First-principles data

When substitutional iodine on the sulfur site (I_S) in ordered CdS₀.₅Se₀.₅ (P4̄m2, no. 115) (1-in-8 doping, with +3% equibiaxial strain parallel to (001)) is calculated with DFT-PBEsol, the calculated widest gap near the Fermi level is 0.588 eV and the calculated gap between filled and empty levels is 0.000 eV.